TaPbS2 (No. 194) by PW91 (remark: doubtful) => density of states within about 0.2 eV of the Fermi level 0.386 states/eV per atom
Ag2Cu2Al (No. 160) by DFT-r2SCAN => density of states within about 0.2 eV of the Fermi level 0.279 states/eV per atom
Sn3Te2 (P21/m) by DFT-PBE => density of states within about 0.2 eV of the Fermi level 0.348 states/eV per atom
TiZrCN (R3m) by DFT-PBEsol => density of states within about 0.2 eV of the Fermi level 0.301 states/eV per atom, mean Fermi velocity 6.678 10⁵ m/s
NbWMoS6 (No. 8), -1% equibiaxial strain in (100) by PBE+D3(BJ) => density of states within about 0.2 eV of the Fermi level 0.347 states/eV per atom, energy relative to the unstrained cell 1.901 meV/atom, mean in-plane stress, positive in tension -1.589 GPa
ordered Sn0.25Si0.75C (No. 6) by DFT-PBE => density of states within about 0.2 eV of the Fermi level 0.203 states/eV per atom
CuScO2 (P4/mmm) by DFT (LDA) => density of states within about 0.2 eV of the Fermi level 0.276 states/eV per atom, mean Fermi velocity 5.390 10⁵ m/s
TiCrN (No. 156) by RPBE (remark: doubtful: the average over energy may be far from the value at the Fermi level itself, and can even change the other way) => density of states within about 0.2 eV of the Fermi level 0.501 states/eV per atom
TaWN2 (No. 187) by DFT (LDA) => density of states within about 0.2 eV of the Fermi level 0.416 states/eV per atom, mean Fermi velocity 5.608 10⁵ m/s
1T-PtSe2 (No. 164) by r2SCAN+rVV10 (remark: doubtful: it relaxed to a cell whose proportions differ from the given one's by over 8%) => density of states within about 0.2 eV of the Fermi level 0.113 states/eV per atom
MoC (No. 194) by DFT-r2SCAN => density of states within about 0.2 eV of the Fermi level 0.315 states/eV per atom, energy relative to the P3m1 structure -175.3 meV/atom
NiAuSn8 (No. 21), +2.4% equibiaxial strain in (100) by DFT-r2SCAN => density of states within about 0.2 eV of the Fermi level 0.396 states/eV per atom, energy relative to the unstrained cell 9.740 meV/atom, mean in-plane stress, positive in tension 2.603 GPa
Co3PdSi4 (No. 146) by DFT-PBE => density of states within about 0.2 eV of the Fermi level 0.424 states/eV per atom
LaFe2BiO6 (No. 155) by DFT-PBE => density of states within about 0.2 eV of the Fermi level 0.525 states/eV per atom, spin polarisation near the Fermi level -51.24 %, largest spin moment on one atom 2.851 μB
BiPd (No. 194), ε = +2.4% along [1-100], all other strain components zero by PW91 => density of states within about 0.2 eV of the Fermi level 0.519 states/eV per atom, mean Fermi velocity 8.206 10⁵ m/s, energy relative to the unstrained cell 4.349 meV/atom, uniaxial stress, positive in tension 2.379 GPa
ordered CuTe0.5Se0.5 (No. 187) by DFT-PBE => density of states within about 0.2 eV of the Fermi level 0.571 states/eV per atom, mean Fermi velocity 6.156 10⁵ m/s